crystal	symmetry	method	result
BaRhIn5	P4/mmm, #123	DFT-r2SCAN	real part of the dielectric function at 633 nm -13; ε″(633 nm) 21
Y3RhPt2Zn2In	Amm2, #38	DFT-r2SCAN	imaginary part of the interband dielectric function at 3 eV 13; imaginary part of the interband dielectric function at 5 eV 7.3
C24H30Dy2O18P6	P-1, #2	r2SCAN+rVV10	electron density-of-states effective mass 4.2 m₀; effective density of states for electrons at T = 300 K 2.1e+20 cm⁻³; energy offset of the second conduction band from the first 0.05 eV; effective hole mass 5.5 m₀; DOS effective mass m*_DOS (holes) 5.1 m₀; Nv at 300 K 2.9e+20 cm⁻³
Hf8C4N	R-3m, #166	DFT-r2SCAN	reflectance at 450 nm 46 %; reflectance at 550 nm 43 %; reflectance at 633 nm 47 %; reflectance at 650 nm 48 %
RbNa(BH4)2	P3m1, #156	r2SCAN shifted to the HSE06 gap	zero-frequency electronic refractive index 1.50; electronic dielectric constant 2.26; n(589 nm) 1.52; double refraction at long wavelengths 0.009; birefringence value (Δn) at λ = 589 nm 0.010; reciprocal dispersive power 49
LaAuTeS	R-3m, #166	r2SCAN+rVV10	shortest Au–Te distance 2.70 Å; shortest La–S distance 2.83 Å
LiRh2Si	Fm-3m, #225	DFT-r2SCAN	real part of the dielectric function at 633 nm -0.87; ε″(633 nm) 16
ZrTi3Se6	R-3, #148	DFT-r2SCAN	Zr 4d PDOS at EF (states/eV/Zr atom) 0.44; Ti 3d PDOS at EF (states/eV/Ti atom) 1.08; Se 4p PDOS at EF (states/eV/Se atom) 0.073
α-FeC2O4·2H2O	-	r2SCAN+U+rVV10	compression modulus 34 GPa
C14H12CoN4O2	C2/c, #15	r2SCAN+rVV10	electron density-of-states effective mass 5.9 m₀; effective density of states for electrons at T = 300 K 3.6e+20 cm⁻³; spacing of the two lowest conduction bands in the spin channel of the CBM 0.00 eV; exchange splitting between the conduction band minima of the two spin channels 0.71 eV; DOS effective mass m*_DOS (holes) 12 m₀; Nv at 300 K 1e+21 cm⁻³
Ba3SrCa2W2O12	P1, #1	r2SCAN with spin–orbit coupling	valence-band spin splitting Δv 1 meV; CB spin splitting 0.00 meV
Sr3ScP3	Pnma	r2SCAN+rVV10	C11 66.5 GPa; C12 34.7 GPa; C13 27.2 GPa; C22 92.8 GPa; C23 35.1 GPa; C33 73.5 GPa
BaV2P2	I4/mmm, #139	DFT-r2SCAN	C11 118 GPa; C12 65.4 GPa; C13 40.2 GPa; C33 131 GPa; C44 46.2 GPa; C66 62.0 GPa
Ti6RhAl2	P-62m, #189	DFT-r2SCAN	total magnetic moment per atom 0.0 μ_B/atom
BaPtBi	P-6m2	r2SCAN+rVV10	volume-specific absorption cross-section σ_abs/V of a small sphere in H₂O (400–700 nm) 22 μm²/μm³; volume-specific absorption cross-section σ_abs/V of a small sphere in H₂O (700–1350 nm) 4.1 μm²/μm³
VWNi6	Pmm2	DFT-r2SCAN	resistivity–mean free path product along the worst axis 27.8 ×10⁻¹⁶ Ω m²